Computed values

TaW2ZrSe6S2 [Pm, No. 6] / r²SCAN+rVV10 (remark: doubtful: it includes the strain energy of another functional's geometry) / mixing energy relative to TaW2ZrS8 and TaW2ZrSe8 in the Pmm2 structure: 11.92 meV per atom